DFT results

Formula & System & Theory & Remark & Result \\
\hline
cyclo[CH(CH$_2$CH$_3$)CH$_2$CH$_2$CH$_2$CH$_2$]* + * → cyclo[C(CH$_2$CH$_3$)CH$_2$CH$_2$CH$_2$CH$_2$]* + H* over Ru(10$\bar{1}$1) & - & optB88-vdW//rev-vdW-DF2 & the same calculation in rev-vdW-DF2 missed its lab check & transition-state energy relative to the adsorbed reactant 0.76 eV; TS energy vs. gas-phase reactant -0.28 eV \\
Al(CH$_3$)$_2$F* dissociation to Al(CH$_3$)F* + CH$_3$* on RuAl(100)-Al & - & optB88-vdW//rev-vdW-DF2 & the same calculation in rev-vdW-DF2 missed its lab check; the saddle has no imaginary mode on a rigid slab & transition-state energy relative to the adsorbed reactant 0.67 eV; TS energy vs. gas-phase reactant -1.26 eV \\
dissociation step *CH$_2$CCHCCH → *CH$_2$CCHC + *CH on the Al-terminated (001) facet of theta-phase CuAl$_2$ & - & RPBE//rev-vdW-DF2 & - & transition-state energy relative to the adsorbed reactant 1.29 eV; TS energy vs. gas-phase reactant -1.13 eV \\
conversion of the ring species cyclo[CH(SiH$_2$)CHCHCHCH]* to cyclo[CH(SiH)CHCHCHCH]* with release of H* onto Co/Si-terminated CoSi$_2$(110) & - & RPBE//rev-vdW-DF2 & the saddle has no imaginary mode on a rigid slab & transition-state energy relative to the adsorbed reactant 0.41 eV \\
the reaction Rh(acac)(CO)2* → Rh(acac)(CO)* + CO* on Rh(111) precovered with 1.3 acac per nm² & 1.57 nm² cell, acac: acetylacetonate & RPBE//rev-vdW-DF2 & - & transition-state energy relative to the adsorbed reactant 0.15 eV; TS energy vs. gas-phase reactant -0.07 eV; transition-state energy relative to that on the clean surface, both referenced to the gas phase 0.36 eV \\
surface reaction CH$_3$F* → CH$_3$* + F* on the Si-terminated IrSi(011) surface (axes b < a < c) & - & optB88-vdW//rev-vdW-DF2 & the same calculation in rev-vdW-DF2 missed its lab check; a structure isn't fully relaxed & transition-state energy relative to the adsorbed reactant 0.40 eV; TS energy vs. gas-phase reactant 0.05 eV \\
elementary step N(CH$_3$)$_3$* + * → CH$_3$N(CH$_2$)CH$_3$* + H* on Mo(110) & - & optB88-vdW//rev-vdW-DF2 & the same calculation in rev-vdW-DF2 missed its lab check & transition-state energy relative to the adsorbed reactant 0.68 eV; TS energy vs. gas-phase reactant -0.56 eV \\
the reaction SiCl2CH3* → SiClCH3* + Cl* on Si-terminated NbSi2(10-12) & - & RPBE//rev-vdW-DF2 & - & transition-state energy relative to the adsorbed reactant 0.32 eV \\
SiF$_2$I* → SiF$_2$* + I* on the Si-terminated C54-TiSi$_2$(111) surface & - & RPBE//rev-vdW-DF2 & - & transition-state energy relative to the adsorbed reactant 0.07 eV \\
breakdown of W(C$_2$H$_4$)F$_5$ already adsorbed on tungsten (110) into WF$_5$* and C$_2$H$_4$* & - & r2SCAN+rVV10//rev-vdW-DF2 & the same calculation in rev-vdW-DF2 missed its lab check; a bond is so stretched that an adsorbate may be little more than its pieces; the saddle is mainly another motion than the bond's breaking & transition-state energy relative to the adsorbed reactant 0.21 eV \\
the reaction CH3CH2CH2CH* → CH3CH2CH2C* + H* on Si-terminated ZrSi2(021) (axes c < a < b) & - & optB88-vdW//rev-vdW-DF2 & the same calculation in rev-vdW-DF2 missed its lab check & transition-state energy relative to the adsorbed reactant 0.83 eV \\
reaction SiHN(C(CH3)(NCH(CH3)2))(CH(CH3)2)* → iPr-amd* + SiH* on Ni/Si-terminated NiSi(010) (axes b < a < c) & iPr-amd: N,N'-diisopropylacetamidinate & rev-vdW-DF2 & this method missed its lab check & transition-state energy relative to the adsorbed reactant 0.17 eV \\
the reaction C2H2* → 2 CH* on Si-terminated NiSi2(111) & - & rev-vdW-DF2 & this method missed its lab check; a much lower path may exist & transition-state energy relative to the adsorbed reactant 2.08 eV; TS energy vs. gas-phase reactant 0.17 eV \\
cyclo[C(CHCH)CHCHCHCH]* + * → cyclo[C(CHC)CHCHCHCH]* + H* over Ni(111) & - & r2SCAN+rVV10//rev-vdW-DF2 & the same calculation in rev-vdW-DF2 missed its lab check & transition-state energy relative to the adsorbed reactant 0.62 eV \\
reaction CN* → C* + N* on Si-terminated PtSi(011) (axes b < a < c) & - & RPBE//rev-vdW-DF2 & the surface itself rearranges; a much lower path may exist & transition-state energy relative to the adsorbed reactant 4.02 eV \\
MoSi$_2$(110) surface step CH$_2$OH(a) → HCHO(a) + H(a) (tetragonal phase, Mo/Si-terminated) & - & RPBE//rev-vdW-DF2 & - & transition-state energy relative to the adsorbed reactant 0.78 eV \\